Task: estimate the r²SCAN result for interstitial P in zinc-blende InP (F-43m) (charge 0, Cs symmetry, local vibrational mode: the 3rd highest of 3 found about its light atoms, mostly of atoms other than the defect's P, in a phonon gap).
Answer: share of the mode's kinetic energy (on a P 2.13 Å from the defect's P) 0.71, share of the mode's kinetic energy (on an In 2.91 Å from the defect's P, the higher in share of 2 such) 0.07, share of the mode's kinetic energy (on an In 2.91 Å from the defect's P, the lower in share of 2 such) 0.07 and share of the mode's kinetic energy (on the defect's P) 0.04

Task: estimate the harmonic transition-state theory on optB88-vdW//rev-vdW-DF2 result for the reaction NH* + O* → OH* + N* on Si-terminated CoSi2(111) precovered with 9.9 N per nm² (1.12 nm² cell) (remark: the same calculation in rev-vdW-DF2 missed its lab check on clean surfaces' barriers; the surface itself rearranges; the layer rearranges into a higher form than its reference, and a lower one may exist; an adsorbed state may be short-lived; the program warned about an electronic state; may include a further rebuilding of the surface; a lower minimum lies just before the saddle).
Answer: log10 of the forward rate constant in s⁻¹ (200 °C, per site at unit coverages) 13.0, log10 of the forward rate constant in s⁻¹ (300 °C, per site at unit coverages) 13.1 and log10 of the forward rate constant in s⁻¹ (400 °C, per site at unit coverages) 13.1

Q: What does r²SCAN give for a Si dangling bond (backed by three Si) with added OH near the HfSiO4/Si(001) interface (0.7 Å into the Si from interface 1, the upper (001) face of Si against HfSiO4) (remark: one site in one model; the site was built around H, so may be tight; a lower structure may be missing; its depth differs with its charge; not checked against measurements)?
A: The passivation reaction energy (negative if exothermic) exchanging atoms with O2 molecules and H2 molecules (Fermi level at mid-gap of Si) is -4.13 eV and the passivation reaction energy (negative if exothermic) from H2O, releasing 1/2 H2 (Fermi level at mid-gap of Si) is -1.64 eV.

Q: What does r2SCAN+rVV10 give for the reaction CH4(g) + H* → CH3* + H2(g) (exchange with a surface group; the two bonds swap partners) at a surface C atom on H-covered 4H-SiC(000-1) (0.98 nm² cell) (remark: not checked against measurements)?
A: The adsorption energy before reaction (negative if bound) is -0.11 eV, the reaction energy (from the separated reactants to the separated products) is 0.81 eV, the reaction energy (from the separated reactants to the adsorbed products, before desorption) is 0.77 eV and the desorption energy of the gaseous product is 0.04 eV.

Q: What does HISS give for an O-vacancy defect with NH added, near the a-SiO2/a-InGaZnO4 heterointerface (0.7 Å into the amorphous InGaZnO4 from interface 2) (remark: one site in one model; a metastable level in HSE06; the passivant doesn't stay bonded at the defect; the same calculation in HSE06 missed its lab check)?
A: The transition level above valence band of amorphous InGaZnO4 (+2/+1) is 2.39 eV and the transition level above valence band of amorphous InGaZnO4 (+1/0) is 1.70 eV.

Q: What does RPBE give for an isolated Co adatom on strained Al(111) (in-plane εxx = εyy = −3%) (remark: not checked against measurements; the adatom is metastable, as it's lower once it enters or rearranges the surface; functionals disagree on its spin)?
A: The hopping diffusion barrier in the easiest direction is 0.160 eV.

Q: What does DD-RSH-CAM give for a cobalt interstitial defect in HfSiO4 (hafnium(IV) silicate) (I41/amd) (remark: a lower state may be missing; less sure for a partly filled d or f shell; this method missed its lab check)?
A: The transition level above valence band (+3/+2) is 1.43 eV, the transition level below conduction band (+3/+2) is 7.46 eV, the transition level above valence band (+2/+1) is 5.27 eV, the transition level below conduction band (+2/+1) is 3.62 eV, the transition level above valence band (+1/0) is 7.50 eV and the transition level below conduction band (+1/0) is 1.39 eV.

Task: estimate the r2SCAN on HSE06 geometries result for sulfur incorporated on the nitrogen sublattice adjacent to germanium incorporated on the aluminum sublattice in AlN (aluminium nitride) (charge +1, spin 1/2, about Cs symmetry, nucleus: Ge with 3 N at 1.90 to 1.91 Å and 1 S at 2.34 Å, part of the defect and with the most spin) (remark: this charge is never the stable one).
Answer: quadrupole coupling eQVzz/h of ⁷³Ge 6.68 MHz and net spin on the atom (in its Voronoi cell) 0.340 electrons

Task: estimate the optB88-vdW//rev-vdW-DF2 result for the MoF5* + Si* → MoF4* + SiF* step on Si-terminated Mo3Si(110) bearing a Si precoverage of 8.9 atoms per nm² (1.35 nm² cell) (remark: the same calculation in rev-vdW-DF2 missed its lab check on clean surfaces' barriers; only an estimate, as no saddle converged).
Answer: activation barrier from the separately adsorbed reactants 0.45 eV

Task: estimate the DD-PBE0 on HSE06 geometries result for a substitutional tin dopant adjacent to a substitutional platinum dopant in Si (elemental silicon) (charge -1, spin 1/2, about C1 symmetry, nucleus: Si with 1 Pt at 2.31 Å and 3 Si at 2.32 to 2.38 Å, 2.31 Å from the atom with the most spin) (remark: sensitive to the k-mesh).
Answer: net spin on the atom (in its Voronoi cell) 0.129 electrons

Task: estimate the HSE result for Ga on In's site in InAlP2 (P-4m2) (with the pure elements as reservoirs) (remark: not checked against measurements).
Answer: formation energy with Fermi level in mid gap -0.33 eV, most stable charge with Fermi level in mid gap 0.00 e and formation energy with Fermi level at valence band top (charge 0) -0.33 eV

Q: What does optB88-vdW//rev-vdW-DF2 give for the reaction Ir(C2H4)2(acac)(g) + N2H4(g) → Ir(s) + 5/2 C2H4(g) + 2 HCN(g) + 2 CO(g) + 7/2 H2(g) (acac: acetylacetonate) (remark: this method missed its lab check, putting depositions too far uphill)?
A: The electronic reaction energy is 5.12 eV, the reaction free energy with each gas at 1 bar (200 °C) is -1.63 eV, the reaction free energy with each gas at 1 bar (300 °C) is -2.80 eV and the reaction free energy with each gas at 1 bar (400 °C) is -3.96 eV.